Computed values

Calculations on orthorhombic V₄MoCr₃ (Pmmm) with vdW-DF2 yield a density of states within about 0.4 eV of the Fermi level of 0.978 states/eV per atom.